Computed values

Compound; Space group; Theory; Maximum energy harvesting figure of merit e31,f²/ε [GPa]; dh [pC/N]; Maximum shear piezoelectric coefficient [pC/N]; Largest squared coupling factor of the thickness-shear mode [%]
AgCl; P63/mmc; a symmetry test for piezoelectricity; 0.0; 0.0; 0.0; 0.0
LiVO3; P21/c; a symmetry test for piezoelectricity; 0.0; 0.0; 0.0; 0.0
TaO(AsO4); P4/n; a symmetry test for piezoelectricity; 0.0; 0.0; 0.0; 0.0
Ba2Ta2O7; Cmcm; a symmetry test for piezoelectricity; 0.0; 0.0; 0.0; 0.0